DFT results

mBEEF run on intermetallic HfPt2Au, slab cut parallel to the (110) plane, about 12 Å thick, with Pd for the outermost Au finished: density of states N(E) averaged over approximately E_F ± 0.2 eV = 0.321 states/eV per atom
DFT (r2SCAN) run on Nb8Au [I4/mmm], (100) surface, 9.7 Å film finished: density of states N(E) averaged over approximately E_F ± 0.2 eV = 1.203 states/eV per atom
hybrid DFT (HSE06) run on intermetallic LaSc2Ga2 [I4/mmm] finished: density of states N(E) averaged over approximately E_F ± 0.2 eV = 0.506 states/eV per atom
mBEEF run on intermetallic Mg6ZnIn2 [P-62m], (10-10)-oriented surface, 21.0 Å film (remark: doubtful) finished: density of states N(E) averaged over approximately E_F ± 0.2 eV = 0.409 states/eV per atom